Simulation summary

LiZnSnSbO6 in R3
functional: r²SCAN+rVV10
formation energy: -1.85 eV per atom

CoZr3As2 in Pnma
functional: DFT (r2SCAN)
formation energy: -0.97 eV per atom

Fe2MnGa in P21/m
functional: DFT (r2SCAN)
formation energy: -0.12 eV per atom

CrFePt2 in P4/mmm
functional: DFT (r2SCAN)
formation energy: -0.39 eV per atom

SnCd9Mg26Te36 in P-4m2
functional: HSEsol
formation energy: -0.86 eV per atom

Bi2Ho2Sr9Se9 in C2/m
functional: DFT (r2SCAN)
formation energy: -2.08 eV per atom

Al2GaLiO2N2 in Pmc2_1
functional: hybrid DFT (HSE06)
formation energy: -1.84 eV per atom

Ir6KGeAs3 in P-6m2
functional: DFT (r2SCAN)
formation energy: -0.19 eV per atom

Zr3Ge2O10 in I4_1/a
functional: DFT (r2SCAN)
formation energy: -2.98 eV per atom

Pd3Nb in Pmmn
functional: DFT (r2SCAN)
formation energy: -0.44 eV per atom

Ni13Pt8Si2B6 in Fm-3m
functional: DFT (r2SCAN)
formation energy: -0.30 eV per atom

Sc2AuAg5Sb4S12 in P-1
functional: r²SCAN+rVV10
formation energy: -0.58 eV per atom

HgMg11B18O39 in P3m1
functional: DFT (r2SCAN)
formation energy: -2.69 eV per atom

ordered CuIn0.5Ga0.5S2 in I-42m
functional: DFT (r2SCAN)
formation energy: -0.68 eV per atom

Sn3HfAu7Mg8Na7Sb2O28 in P1
functional: DFT (r2SCAN)
formation energy: -1.93 eV per atom

GaCsTe2 in I4/mcm
functional: r²SCAN+rVV10
formation energy: -0.86 eV per atom

FeNi5Si in P4/mmm
functional: DFT (r2SCAN)
formation energy: -0.20 eV per atom

chalcopyrite MgGeP2
functional: hybrid DFT (HSE06)
formation energy: -0.39 eV per atom

Ti6AlO3 in P6_3/mmc
functional: DFT (PBEsol)
formation energy: -1.77 eV per atom

NbMoO4 in P21
functional: DFT (r2SCAN)
formation energy: -2.44 eV per atom

HfMgAs2 in Pnnm
functional: DFT (r2SCAN)
formation energy: -0.92 eV per atom

GaCuGeTe4 in I-4
functional: r²SCAN+rVV10
formation energy: -0.20 eV per atom

In2Mg4CuAgS8 in Pm
functional: DFT (r2SCAN)
formation energy: -1.12 eV per atom

Al4O9B2 in Cmc2_1
functional: DFT (r2SCAN)
formation energy: -3.03 eV per atom
measured: Al4O9B2 (orthorhombic): formation enthalpy -4690.7 kJ/mol (298 K)